Computed values

Formula; Symmetry; Functional; Result
D022 tantalum trialuminide; I4/mmm; r2SCAN; phonon-limited resistivity at 300 K along the best direction in r2SCAN 23.06 μΩ cm
BaCu2Sr; R3m; r2SCAN; "phonon-limited resistivity at 300 K along the best direction in r2SCAN 25.40 μΩ cm; ratio of the highest to the lowest resistivity by direction in r2SCAN 1.04; phonon-limited resistivity at 77 K by Ziman's formula in r2SCAN 5.37 μΩ cm; rise of the phonon-limited resistivity with temperature at 300 K in r2SCAN 0.34 % per K; Drude lifetime of the electrons at 300 K in r2SCAN 23.2 fs; plasma energy in r2SCAN 2.86 eV"
Ga2La; P6/mmm; r2SCAN; "phonon-limited resistivity at 300 K along the best direction in r2SCAN 44.23 μΩ cm; ratio of the highest to the lowest resistivity by direction in r2SCAN 2.09; phonon-limited resistivity at 77 K by Ziman's formula 11.33 μΩ cm; rise of the phonon-limited resistivity with temperature at 300 K in r2SCAN 0.34 % per K; Drude lifetime of the electrons at 300 K in r2SCAN 6.2 fs; plasma energy in r2SCAN 3.84 eV"
LaPd2Pt; P4/mmm; r2SCAN; "phonon-limited resistivity at 300 K along the best direction in r2SCAN 7.39 μΩ cm; ratio of the highest to the lowest resistivity by direction in r2SCAN 1.32; phonon-limited resistivity at 77 K by Ziman's formula in r2SCAN 1.80 μΩ cm; rise of the phonon-limited resistivity with temperature at 300 K in r2SCAN 0.35 % per K; Drude lifetime of the electrons at 300 K in r2SCAN 25.5 fs; plasma energy in r2SCAN 4.67 eV"
cubic perovskite BaNbO3; -; r2SCAN; phonon-limited resistivity at 300 K along the best direction in r2SCAN 9.95 μΩ cm
B2 GaRh; Pm-3m; r2SCAN; "phonon-limited resistivity at 300 K along the best direction in r2SCAN 12.80 μΩ cm; ratio of the highest to the lowest resistivity by direction in r2SCAN 1; phonon-limited resistivity at 77 K by Ziman's formula in r2SCAN 2.35 μΩ cm; rise of the phonon-limited resistivity with temperature at 300 K in r2SCAN 0.35 % per K; Drude lifetime of the electrons at 300 K 13.7 fs; plasma energy in r2SCAN 5.28 eV"
La2MgSn2; P4/mbm; r2SCAN; "phonon-limited resistivity at 300 K along the best direction in r2SCAN 60.82 μΩ cm; ratio of the highest to the lowest resistivity by direction in r2SCAN 1.28; phonon-limited resistivity at 77 K by Ziman's formula in r2SCAN 13.54 μΩ cm; rise of the phonon-limited resistivity with temperature at 300 K in r2SCAN 0.349 % per K; Drude lifetime of the electrons at 300 K in r2SCAN 13.7 fs; plasma energy in r2SCAN 2.24 eV"
BePtSr; P213; r2SCAN; "phonon-limited resistivity at 300 K along the best direction in r2SCAN 90.23 μΩ cm; ratio of the highest to the lowest resistivity by direction in r2SCAN 1; phonon-limited resistivity at 77 K by Ziman's formula in r2SCAN 17.12 μΩ cm; rise of the phonon-limited resistivity with temperature at 300 K 0.37 % per K; Drude lifetime of the electrons at 300 K in r2SCAN 6.8 fs; plasma energy in r2SCAN 2.82 eV"
Ba2PtIrN2; P4/mmm; r2SCAN; "phonon-limited resistivity at 300 K along the best direction in r2SCAN 1.50 μΩ cm; ratio of the highest to the lowest resistivity by direction in r2SCAN 19.26; phonon-limited resistivity at 77 K by Ziman's formula in r2SCAN 0.67 μΩ cm; rise of the phonon-limited resistivity with temperature at 300 K in r2SCAN 0.418 % per K; Drude lifetime of the electrons at 300 K in r2SCAN 44.1 fs; plasma energy in r2SCAN 5.21 eV"
Au2RbSb2Sr; P-3m1; r2SCAN; "phonon-limited resistivity at 300 K along the best direction in r2SCAN 13.68 μΩ cm; ratio of the highest to the lowest resistivity by direction in r2SCAN 2001.27; phonon-limited resistivity at 77 K by Ziman's formula in r2SCAN 4.19 μΩ cm; rise of the phonon-limited resistivity with temperature at 300 K in r2SCAN 0.35 % per K; Drude lifetime of the electrons at 300 K in r2SCAN 19.2 fs; plasma energy in r2SCAN 3.52 eV"
PSSc2; R-3m; r2SCAN; "phonon-limited resistivity at 300 K along the best direction in r2SCAN 14.19 μΩ cm; ratio of the highest to the lowest resistivity by direction in r2SCAN 1.2; phonon-limited resistivity at 77 K by Ziman's formula in r2SCAN 1.35 μΩ cm; rise of the phonon-limited resistivity with temperature at 300 K in r2SCAN 0.398 % per K; Drude lifetime of the electrons at 300 K in r2SCAN 12.7 fs; plasma energy in r2SCAN 5.06 eV"
Be5Hf; P6/mmm; r2SCAN; phonon-limited resistivity at 300 K along the best direction in r2SCAN 26.64 μΩ cm
δ-YH2; Fm-3m; r2SCAN; phonon-limited resistivity at 300 K along the best direction in r2SCAN 15.97 μΩ cm
BaSn3; P63/mmc; r2SCAN; "phonon-limited resistivity at 300 K along the best direction in r2SCAN 18.27 μΩ cm; ratio of the highest to the lowest resistivity by direction in r2SCAN 6.17; phonon-limited resistivity at 77 K by Ziman's formula 9.43 μΩ cm; rise of the phonon-limited resistivity with temperature at 300 K in r2SCAN 0.34 % per K; Drude lifetime of the electrons at 300 K in r2SCAN 4.3 fs; plasma energy in r2SCAN 5.24 eV"
Sr2GeC3H2; R-3m; r2SCAN; "phonon-limited resistivity at 300 K along the best direction in r2SCAN 22.74 μΩ cm; ratio of the highest to the lowest resistivity by direction in r2SCAN 7.06; phonon-limited resistivity at 77 K by Ziman's formula in r2SCAN 4.59 μΩ cm; rise of the phonon-limited resistivity with temperature at 300 K 0.461 % per K; Drude lifetime of the electrons at 300 K in r2SCAN 21.9 fs; plasma energy in r2SCAN 2.65 eV"
BeNi2Si; Fm-3m; r2SCAN; "phonon-limited resistivity at 300 K along the best direction in r2SCAN 7.90 μΩ cm; ratio of the highest to the lowest resistivity by direction in r2SCAN 1; phonon-limited resistivity at 77 K by Ziman's formula in r2SCAN 1.02 μΩ cm; rise of the phonon-limited resistivity with temperature at 300 K in r2SCAN 0.39 % per K; Drude lifetime of the electrons at 300 K in r2SCAN 10.6 fs; plasma energy in r2SCAN 7.64 eV"
half-Heusler BiCuMg; -; r2SCAN; "phonon-limited resistivity at 300 K along the best direction in r2SCAN 17.68 μΩ cm; ratio of the highest to the lowest resistivity by direction in r2SCAN 1; phonon-limited resistivity at 77 K by Ziman's formula in r2SCAN 3.43 μΩ cm; rise of the phonon-limited resistivity with temperature at 300 K in r2SCAN 0.35 % per K; Drude lifetime of the electrons at 300 K in r2SCAN 25.5 fs; plasma energy in r2SCAN 3.29 eV"
CdH2Y2; I4/mmm; r2SCAN; "phonon-limited resistivity at 300 K along the best direction in r2SCAN 21.82 μΩ cm; ratio of the highest to the lowest resistivity by direction in r2SCAN 1.91; phonon-limited resistivity at 77 K by Ziman's formula in r2SCAN 4.94 μΩ cm; rise of the phonon-limited resistivity with temperature at 300 K in r2SCAN 0.363 % per K; Drude lifetime of the electrons at 300 K in r2SCAN 12.7 fs; plasma energy in r2SCAN 3.85 eV"
AcPt2Be2C; I4/mmm; r2SCAN; "phonon-limited resistivity at 300 K along the best direction in r2SCAN 6.19 μΩ cm; ratio of the highest to the lowest resistivity by direction in r2SCAN 8.41; phonon-limited resistivity at 77 K by Ziman's formula in r2SCAN 1.40 μΩ cm; rise of the phonon-limited resistivity with temperature at 300 K in r2SCAN 0.401 % per K; Drude lifetime of the electrons at 300 K in r2SCAN 21.9 fs; plasma energy in r2SCAN 5.05 eV"
CdHo; Pm-3m; r2SCAN; phonon-limited resistivity at 300 K along the best direction in r2SCAN 29.22 μΩ cm
HfRu2Ti; Fm-3m; r2SCAN; "phonon-limited resistivity at 300 K along the best direction in r2SCAN 7.90 μΩ cm; ratio of the highest to the lowest resistivity by direction in r2SCAN 1; phonon-limited resistivity at 77 K by Ziman's formula in r2SCAN 0.92 μΩ cm; rise of the phonon-limited resistivity with temperature at 300 K in r2SCAN 0.38 % per K; Drude lifetime of the electrons at 300 K 63.0 fs; plasma energy in r2SCAN 3.13 eV"
NiP2W; P63/mmc; r2SCAN; "phonon-limited resistivity at 300 K along the best direction in r2SCAN 21.33 μΩ cm; ratio of the highest to the lowest resistivity by direction in r2SCAN 1.08; phonon-limited resistivity at 77 K by Ziman's formula in r2SCAN 3.27 μΩ cm; rise of the phonon-limited resistivity with temperature at 300 K in r2SCAN 0.38 % per K; Drude lifetime of the electrons at 300 K in r2SCAN 17.8 fs; plasma energy in r2SCAN 3.49 eV"
NaNiSb2; P-3m1; r2SCAN; "phonon-limited resistivity at 300 K along the best direction in r2SCAN 13.61 μΩ cm; ratio of the highest to the lowest resistivity by direction in r2SCAN 5.29; phonon-limited resistivity at 77 K by Ziman's formula in r2SCAN 3.64 μΩ cm; rise of the phonon-limited resistivity with temperature at 300 K in r2SCAN 0.35 % per K; Drude lifetime of the electrons at 300 K in r2SCAN 14.6 fs; plasma energy in r2SCAN 4.23 eV"
As2CuNiSr; I-4m2; r2SCAN; "phonon-limited resistivity at 300 K along the best direction in r2SCAN 32.80 μΩ cm; ratio of the highest to the lowest resistivity by direction in r2SCAN 1.2; phonon-limited resistivity at 77 K by Ziman's formula in r2SCAN 7.11 μΩ cm; rise of the phonon-limited resistivity with temperature at 300 K in r2SCAN 0.347 % per K; Drude lifetime of the electrons at 300 K in r2SCAN 7.1 fs; plasma energy in r2SCAN 4.44 eV"